## Ru₁₃Cr₃Si₁₆ (R3)
r2SCAN results
E_form: -0.58 eV/atom

## wurtzite MgS
r2SCAN results
E_form: -1.65 eV/atom
lab value: MgS (Fm-3m): formation enthalpy = -346 kJ/mol, or -1.793 eV/atom (298.15 K)

## BiLiS₂ (P3̄m1)
r²SCAN+rVV10 results
cell volume per atom: 21.6 Å^3/atom

## MnCdGeO₄ (Pnma)
r²SCAN+U+rVV10 results
formation energy ΔEcp relative to the most competing phases: 15 meV/atom

## Al₈AuCu₃Fe₆Mg₂ (P4/mmm)
a learned potential, on a structure that the potential relaxed and DFT didn't results
volume after relaxation with a machine-learning interatomic potential instead of DFT: 12.87 Å^3/atom
MLIP formation energy (MLIP-relaxed structure, no DFT relaxation): -0.255 eV/atom
machine-learned force field energy above the hull of competing phases (MLFF-optimised geometry, not optimised by DFT): 30 meV/atom

## YSr₂PSe₆ (P1̄)
r2SCAN results
ρ: 4.23 g/cm³
formation energy ΔEcp relative to the most competing phases: 191 meV/atom
crystal binding energy relative to isolated atoms: 4.04 eV/atom

## HfCo2Bi (P3)
r²SCAN+rVV10 results
remark: the magnetic order is undecided
maximum local moment m_max: 1.93 μ_B
μ_0M_s: 0.30 T
absolute DOS spin polarization at EF: 34 %
E(lowest non-FM order) − E(FM): 0.0 meV per magnetic atom

## FeAs₂F₁₃ (Pnma)
r²SCAN+U+rVV10 results
compression modulus: 19 GPa

## ZnBaSb₂O₅ (C2/c)
r2SCAN results
cell volume per atom: 17.9 Å^3/atom

## ScMoO2 (C2/c)
spin-polarised G0W0 from HSE06 results
onset of empty d states above EC in HSE06-based G0W0: 1.05 eV

## ZrBi₂O₅ (Fdd2)
r²SCAN+rVV10 results
ρ: 7.78 g/cm³
formation energy ΔEcp relative to the most competing phases: 65 meV/atom
crystal binding energy relative to isolated atoms: 5.37 eV/atom

## AsSe₂ (P2₁)
r2SCAN results
ρ: 4.69 g/cm³
formation energy ΔEcp relative to the most competing phases: 26 meV/atom
crystal binding energy relative to isolated atoms: 2.73 eV/atom

## TcTaSb (F4̄3m)
r2SCAN results
E_form: -0.05 eV/atom

## Sn2TaO6 (P-3)
r²SCAN+rVV10 results
theoretical direct band gap: 1.83 eV

## V₂SrH₇ (C2/c)
r2SCAN results
remark: not an altermagnet
current spin polarization P (maximized over direction): 0.00 %
maximum altermagnetic spin splitting: 0.00 eV
average altermagnetic spin splitting: 0.000 eV

## VZnCuO₄ (R3), (101̄1) surface
r²SCAN+U+rVV10 results
remark: may be polar
E_surf: 1.10 J m-2